Formula & Theory & Remark & Result \\
\hline
Cu(001) on Nb2O5(111) (B-type pentoxide structure) & r²SCAN+rVV10 & this method failed a lab check: a work of adhesion's change between two substrates & work of separation 1.10 J/m²; work of adhesion (at most twice the metal's surface energy) 1.10 J/m²; contact angle 117 degrees \\
CaAgAs(101̄0)/As₂Te₃(001) & r²SCAN+rVV10 & - & work of separation 0.87 J/m²; shortest distance across 2.46 Å; interface dipole -1.61 eV \\
ZnSe(110)/HgCdTe₂(100) [zincblende (110)] & r²SCAN+rVV10 & - & work of separation 0.16 J/m²; shortest distance across 2.73 Å; interface dipole 0.28 eV \\
Ta₂N(101̄0)/CaNb₂O₆(010) & r²SCAN+rVV10 & this method failed a lab check: work of separation & work of separation 2.86 J/m² \\
F-43m CdS(110) on Pm-3m K3AuO(110) & r²SCAN+rVV10 & - & work of separation 0.57 J/m²; shortest distance across 2.08 Å; interface dipole 2.91 eV \\
Sb₂Te(0001)/NbO(110) & r²SCAN+rVV10 & - & work of separation 1.90 J/m²; shortest distance across 2.79 Å; contact potential 1.50 eV \\
TaAs₂(201̄)/TaGe₂(101̄0) & r²SCAN+rVV10 & - & work of separation 2.19 J/m²; shortest distance across 2.48 Å; contact potential 1.30 eV \\
R-3m Bi2Se3(0001) on I4/mmm RbAgO(110) & r²SCAN+rVV10 & - & work of separation 0.34 J/m²; shortest distance across 3.18 Å; interface dipole 1.67 eV \\